LuYN₂(110) slab [P4/mmm], 9.5 Å film | DFT-LDA | work function: 3.40 eV
AgAu₄(001) slab [C2/m], 18.4 Å film | DFT (PBE) | computed band gap: 0.00 eV
rock-salt InN(001) slab, 14.0 Å film | DFT (PBEsol) (remark: doubtful) | density of states within about 0.2 eV of the Fermi level: 0.061 states/eV per atom
SnRh(001) slab [P2₁3], 5.1 Å film | DFT-LDA | mean distance to the nearest neighbour: 2.604 Å | distance between the film's outermost nuclei: 3.417 Å | shortest distance between two atoms: 2.567 Å
WNbTaSe₄S₂, isolated sheet | r2SCAN meta-GGA (remark: doubtful) | ionization energy: 5.70 eV
α-Ti [P63/mmc], (0001) surface, 13.9 Å film | SCAN | density of states within about 0.2 eV of the Fermi level: 1.371 states/eV per atom
AlGaO₃ [Cm] | r2SCAN meta-GGA | volume: 9.9 Å³/atom
rock-salt MgS [Fm-3m], (001) surface, 5.2 Å film | HSE06@PBE | ionization energy: 6.45 eV
GeSSe [P3m1], neutral S-on-Se antisite (site 1 of 2), 24-atom cell | PBE+D3(BJ) | computed gap between filled and empty levels: 0.000 eV
ordered YTa₀.₅Nb₀.₅O₄ [C2], neutral Y-site vacancy (V_Y) (site 1 of 2), 24-atom cell, from the pure elements | r2SCAN meta-GGA | defect formation energy: 15.78 eV
InScCdO₄ [R3m], neutral In-site vacancy (V_In), 28-atom cell, from the pure elements | DFT (PBE) | defect formation energy: 8.11 eV
Zr₃O [P6₃22], neutral Zr-site vacancy (V_Zr), 24-atom cell | DFT (PBE) | density of states within about 0.4 eV of the Fermi level: 0.763 states/eV per atom